## tetragonal zirconium dioxide (P42/nmc), tetragonal structure, in shear on (010) along [100], other stresses relaxed
r²SCAN results
remark: past the first instability in r2SCAN
distance between the Zr-O neighbours that the load stretches most (at 10.5% shear strain): 2.463 Å
distance between the Zr-O neighbours that the load stretches most (at 14% shear strain): 2.516 Å
distance between the Zr-O neighbours that the load stretches most (at 17.5% shear strain): 2.601 Å
distance between the Zr-O neighbours that the load stretches most (at 19.5% shear strain): 2.683 Å
distance between the Zr-O neighbours that the load stretches most (at 21% shear strain): 2.761 Å
distance between the Zr-O neighbours that the load stretches most (at 21.9% shear strain): 2.828 Å